PET-OMat-S (machine-learned potential) gives Li2TlAsS4 [I-42m, tetragonal] a minimum optical phonon frequency ω_min at the Γ point (imaginary modes negative) of 50.36 cm^-1. HSE06 predicts that ordered Sr0.5Ca0.5Sc2O4 [Amm2, orthorhombic] has a computed Eg of 4.46 eV.